Calculated properties

Formula  Space group  Functional  Remark  ΔE_mix vs. Pm SiGe and Pm SiC [meV/atom]
Si3GeC2  No. 6  DFT (r2SCAN)  doubtful: it includes the strain energy of another functional's geometry  3.017